Calculated properties

Crystal, Symmetry, Case, Functional, Remark, Apparent carrier conc. n_Hall at 295 K (from magnitude of avg. RH) [×10²² cm⁻³], Ratio of Hall mobility to mean free path (in nm) at 295 K [cm²/(V s)]
KAu5, "P6/mmm, hexagonal", r2SCAN-optimized geometry, r2SCAN + SOC + Boltzmann transport with a constant mean free path, the same calculation in r2SCAN missed its lab check, 2.68, 1.27
Pt5SiSb, "P4/mmm, tetragonal", r2SCAN-optimized geometry, HSE06 + Boltzmann transport with a constant mean free path, the same calculation in r2SCAN missed its lab check, 1.72, 2.17